Computed values

## bare Ru(0001) versus amorphous SiO2 with 4.1 OH per nm², initial uptake of AlCl3 after the inhibitor (dimethylamino)trimethylsilane (100 Pa; a full layer wherever it stays), precursor at 10 Pa
transition-state theory on rev-vdW-DF2//r2SCAN+rVV10 (no better than guessing on published processes) results
remark: this method missed its lab check on sticking probabilities; first steps on ideal surfaces, not a film's selectivity; one patch of a glass that a learned potential made; the reference surface relaxed to a lower form; the slab has a lower form; this approach missed its lab check on selectivity; uptake on Ru(0001) is rough; uptake on SiO2 may be too high
log10 of the uptake rate on Ru(0001) over that on SiO2 (250 °C): 2.1